First-principles data

Task: estimate the r²SCAN result for HfVNi4Si4 (Cmmm) (on the lattice of HfZrNi4Si4).
Answer: average nearest-neighbor distance 2.377 Å and average of the 16 shortest interatomic distances from the V site 2.964 Å

Task: estimate the GGA-PBEsol result for NaIn3As2Se2 (P-4m2) (on the lattice of CuIn3As2Se2).
Answer: average nearest-neighbor distance 2.562 Å and average of the 4 shortest interatomic distances from the Na site 2.627 Å

Task: estimate the r²SCAN result for Sn2Cd3Se2Te3 (R-3m) (on the lattice of Sn2Ge3Se2Te3).
Answer: average nearest-neighbor distance 2.969 Å and average of the 6 shortest interatomic distances from the Cd site 2.929 Å

Q: What does r²SCAN give for Na2Mg2AsP (P-4m2) (on the lattice of Na2Cd2AsP)?
A: The average nearest-neighbor distance is 2.786 Å and the average of the 10 shortest interatomic distances from the Mg site is 3.056 Å.

Q: What does GGA-PBEsol give for RbAuCl4 (P21/c) (on the lattice of KAuCl4)?
A: The average nearest-neighbor distance is 2.441 Å and the average of the 9 shortest interatomic distances from the Rb site is 3.329 Å.

Q: What does r²SCAN give for ZrHf2SiC4 (R3m) (on the lattice of ZrNb2SiC4)?
A: The average nearest-neighbor distance is 2.203 Å and the average of the 6 shortest interatomic distances from the Hf site is 2.260 Å.

Task: estimate the r²SCAN result for SnSi5C2 (Pmm2) (+3.6% shear strain between [010] and [100]).
Answer: average nearest-neighbor distance 2.034 Å, min. C–1NN distance 1.612 Å and largest C–ligand distance in the first coordination shell 1.612 Å

Q: What does HSE give for LiCo2IO6 (R3) (+1.5% biaxial strain in the (10-10) plane, other dimensions held)?
A: The average nearest-neighbor distance is 1.946 Å, the min. Li–1NN distance is 2.177 Å and the largest Li–ligand distance in the first coordination shell is 2.212 Å.

Task: estimate the GGA-PBEsol result for Hf2Ti3CN4 (I4mm) (-3% biaxial strain in the (110) plane, other dimensions held).
Answer: average nearest-neighbor distance 2.057 Å, min. C–1NN distance 2.033 Å and largest C–ligand distance in the first coordination shell 2.180 Å

Task: estimate the HSE result for scheelite-type LuAsO4 (on the lattice of LuVO4).
Answer: average nearest-neighbor distance 1.805 Å and average of the 4 shortest interatomic distances from the As site 1.703 Å

Task: estimate the r²SCAN result for Sc3CuO (Cmcm) (+2% uniaxial strain along [100], other dimensions held).
Answer: average nearest-neighbor distance 2.365 Å, min. Sc–1NN distance 2.263 Å and largest Sc–ligand distance in the first coordination shell 2.285 Å

Q: What does r²SCAN give for VSi2 (I4/mmm) (on the lattice of VGe2)?
A: The average nearest-neighbor distance is 2.655 Å and the average of the 10 shortest interatomic distances from the Si site is 2.691 Å.

Q: What does GGA-PBEsol give for MnCo4In3 (R-3m) (+1.5% biaxial strain in the (0001) plane, other dimensions held)?
A: The average nearest-neighbor distance is 2.554 Å, the min. Mn–1NN distance is 2.556 Å and the largest Mn–ligand distance in the first coordination shell is 2.640 Å.

Task: estimate the GGA-PBEsol result for Fe4Pt (I4/m) (spins 120° spiral).
Answer: average nearest-neighbor distance 2.476 Å

Task: estimate the GGA-PBEsol result for Fe5Ir4 (I4/mmm) (+3.6% shear strain between [110] and [001]) (remark: not the ground state).
Answer: average nearest-neighbor distance 2.508 Å, min. Fe–1NN distance 2.474 Å and largest Fe–ligand distance in the first coordination shell 2.636 Å

Task: estimate the GGA-PBEsol result for Ta3Fe2Au (P4/mmm) (on the lattice of Zr3Fe2Au).
Answer: average nearest-neighbor distance 2.739 Å and average distance from the Ta site to its first coordination shell 2.887 Å

Task: estimate the r²SCAN result for Ba4SnGeBi4 (Cm) (+2.4% biaxial strain in the (010) plane, other dimensions held).
Answer: average nearest-neighbor distance 3.154 Å, min. Bi–1NN distance 2.840 Å and largest Bi–ligand distance in the first coordination shell 3.009 Å

Q: What does HSE06+D3 give for C6H6S6 (P21/c) (+2.4% uniaxial strain along [010], other dimensions held)?
A: The average nearest-neighbor distance is 1.311 Å, the min. C–1NN distance is 1.085 Å and the largest C–ligand distance in the first coordination shell is 1.096 Å.

Q: What does r²SCAN give for Hf8Ni (I4/mmm) (on the lattice of Ta8Ni)?
A: The average nearest-neighbor distance is 2.760 Å and the average of the 14 shortest interatomic distances from the Hf site is 3.013 Å.

Task: estimate the r²SCAN result for Hf4N3 (C2/m) (-3% biaxial strain in the (001) plane, other dimensions held).
Answer: average nearest-neighbor distance 2.192 Å, min. N–1NN distance 2.185 Å and largest N–ligand distance in the first coordination shell 2.249 Å

Q: What does r²SCAN give for Hf3CdC (Cmcm) (on the lattice of Hf3AlC)?
A: The average nearest-neighbor distance is 2.387 Å and the average of the 8 shortest interatomic distances from the Cd site is 2.929 Å.

Task: estimate the r²SCAN result for InSb (Cmcm) (+1.5% shear strain between [010] and [100]).
Answer: average nearest-neighbor distance 2.967 Å, min. Sb–1NN distance 2.856 Å and largest Sb–ligand distance in the first coordination shell 4.059 Å

Task: estimate the GGA-PBEsol result for InFeB2O6 (R-3) (spins 120° spiral).
Answer: average nearest-neighbor distance 1.526 Å

Task: estimate the r²SCAN result for Nb4Mo3Ru (Pmmm) (+2% biaxial strain in the (001) plane, other dimensions held).
Answer: average nearest-neighbor distance 2.785 Å, min. Nb–1NN distance 2.767 Å and largest Nb–ligand distance in the first coordination shell 2.830 Å

Q: What does r²SCAN give for PdNiCuSn (Pmmm) (+1.2% shear strain between [001] and [010])?
A: The average nearest-neighbor distance is 2.666 Å, the min. Cu–1NN distance is 2.666 Å and the largest Cu–ligand distance in the first coordination shell is 2.763 Å.

Q: What does r²SCAN give for Ni3S (C2/m) (+5.4% shear strain between [010] and [100])?
A: The average nearest-neighbor distance is 2.185 Å, the min. S–1NN distance is 2.159 Å and the largest S–ligand distance in the first coordination shell is 2.564 Å.

Q: What does HSE06+D3 give for Sr2TeCl2 (R-3m) (on the lattice of Sr2TeBr2)?
A: The average nearest-neighbor distance is 3.041 Å and the average of the 3 shortest interatomic distances from the Cl site is 2.966 Å.

Q: What does GGA-PBEsol give for Ir5Al (P4/mmm) (on the lattice of Au5Al)?
A: The average nearest-neighbor distance is 2.703 Å and the average of the 10 shortest interatomic distances from the Ir site is 2.806 Å.

Q: What does r2SCAN+rVV10 give for FeI3 (P63/mcm) (on the lattice of RuI3)?
A: The average nearest-neighbor distance is 2.744 Å and the average of the 6 shortest interatomic distances from the Fe site is 2.744 Å.

Q: What does r²SCAN give for In4Ta2O11 (P-1) (on the lattice of Bi4Ta2O11)?
A: The average nearest-neighbor distance is 2.001 Å and the average distance from the In site to its first coordination shell is 2.334 Å.

Task: estimate the r²SCAN result for Cd2Sn2Se3Te (P4mm) (on the lattice of Pb2Sn2Se3Te).
Answer: average nearest-neighbor distance 2.849 Å and average of the 6 shortest interatomic distances from the Cd site 3.133 Å

Task: estimate the r²SCAN result for Y3Pt2Ni3 (P-62m) (on the lattice of Y3Pt2Au3).
Answer: average nearest-neighbor distance 2.789 Å and average of the 12 shortest interatomic distances from the Ni site 3.142 Å